Computed values

## ordered SnS1.5Se0.5 in Pm, sheet, 3-layer-thick film
PBEsol+D3(BJ) results
remark: doubtful
VBM depth below vacuum: 6.12 eV

## aluminum antimonide AlSb in F-43m, (110)-oriented surface, d_slab = 19.8 Å
DFT (PBE) results
VBM depth below vacuum: 4.81 eV
experiment: ionisation energy 5.22 eV (single crystal, (110) face, 2e+17 carriers per cm³, 300 K, p-type, photoemission threshold)

## GdCl3 in P63/m, (0001) surface, 4.1 Å film
DFT (PBE) results
VBM depth below vacuum: 8.11 eV

## PbSnSe2 in P4/nmm, (100) surface, 6.5 Å film
DFT (PBE) results
VBM depth below vacuum: 4.50 eV

## Ge2Sn in P-3m1, (11-20)-oriented surface, H-capped slab of thickness 8.4 Å
DFT (r2SCAN) results
VBM depth below vacuum: 4.64 eV

## SnGeO4 in I-4m2, (100) surface, 7.8 Å film
HSE06@PBE results
VBM depth below vacuum: 8.10 eV

## Mo2W2S5Se3 in Cm, sheet, 1L
optB88-vdW results
remark: doubtful
VBM depth below vacuum: 5.52 eV

## AlGa2AsSb2 in Imm2, (100)-oriented surface, d_slab = 4.3 Å
SCAN results
VBM depth below vacuum: 5.09 eV

## hexagonal Gd2O3, (0001)-oriented surface, d_slab = 17.9 Å
DFT (PBE) results
VBM depth below vacuum: 5.87 eV

## BiSbTe3 in P2_1/m, sheet, 1L
PBE0@PBE results
VBM depth below vacuum: 5.65 eV

## scandium aluminum nitride Sc2AlN3 in P-3m1, (10-10)-oriented surface, d_slab = 8.1 Å
PW91 results
VBM depth below vacuum: 3.95 eV

## TiSiN2O in Cc, (010)-oriented surface, d_slab = 8.7 Å
DFT (r2SCAN) results
VBM depth below vacuum: 5.27 eV

## ordered PtSe1.5Te0.5 in P3m1, sheet, 1L
PBE+D3(BJ) results
remark: doubtful
VBM depth below vacuum: 4.94 eV

## Sr2HfZrN4 in C2/m, (010) surface, 5.0 Å film
DFT (PBEsol) results
VBM depth below vacuum: 2.67 eV

## alpha-VNaO3, (001)-oriented surface, d_slab = 11.1 Å
DFT (PBEsol) results
VBM depth below vacuum: 6.86 eV

## hafnium tin selenide HfSn3Se8 in P2/m, sheet, 2-layer-thick film
PBE+D3(BJ) results
VBM depth below vacuum: 5.77 eV

## potassium fluoride KF in Fm-3m, (001)-oriented surface, d_slab = 10.6 Å
DFT (r2SCAN) results
VBM depth below vacuum: 6.37 eV
experiment: KF (Fm-3m): ionisation energy 10.44 eV (photoelectric threshold)

## MgSiO3 in C2/m, (100)-oriented surface, d_slab = 6.3 Å
DFT (PBE) results
VBM depth below vacuum: 7.71 eV

## Pb5SSe2Te2 in R3m, (11-20)-oriented surface, d_slab = 6.6 Å
PBE0 results
VBM depth below vacuum: 5.10 eV

## Zn4CdS4Se in R3m, (11-20)-oriented surface, d_slab = 5.9 Å
DFT (PBEsol) results
VBM depth below vacuum: 6.07 eV

## strontium zirconium titanium oxide Sr2ZrTiO6 in I4/m, (100)-oriented surface, d_slab = 5.7 Å
DFT (PBE) results
VBM depth below vacuum: 5.40 eV

## Sb2Se3, sheet
DFT (PBEsol) results
VBM depth below vacuum: 5.13 eV

## chalcopyrite MgSiN2 in I-42d, (110) surface, 9.8 Å film
PBE0@PBE results
VBM depth below vacuum: 6.64 eV

## GeCrTe3, V substituting for Cr in a sheet, 1 in 6
DFT (PBE) results
VBM depth below vacuum: 4.97 eV

## orthorhombic ZnSiN2 in Pna21, (100) surface, 5.2 Å film
AM05 results
VBM depth below vacuum: 5.52 eV

## mercury indium aluminum oxide HgInAlO4 in R3m, (11-20)-oriented surface, d_slab = 6.7 Å
DFT (PBE) results
VBM depth below vacuum: 6.11 eV

## potassium sodium gold oxide KNa2AuO2 in Pnnm, (001)-oriented surface, d_slab = 7.9 Å
DFT (PBE) results
VBM depth below vacuum: 2.99 eV

## MoSeTe in R3m, sheet, 1 layer
rVV10 results
remark: doubtful
VBM depth below vacuum: 5.59 eV

## bismuth indium selenide BiInSe3 in R3m, sheet, 2-layer-thick film
HSE06@PBE results
remark: doubtful
VBM depth below vacuum: 6.16 eV

## Bi3Sb3Se4Te5, sheet
LAK results
remark: doubtful
VBM depth below vacuum: 5.13 eV

## GaAlPAs in Pmc2_1, (010)-oriented surface, d_slab = 13.6 Å
MS2 results
VBM depth below vacuum: 5.41 eV

## diamond-cubic Ge, (001)-oriented surface, H-capped slab of thickness 8.5 Å
DFT (PBE) results
VBM depth below vacuum: 4.81 eV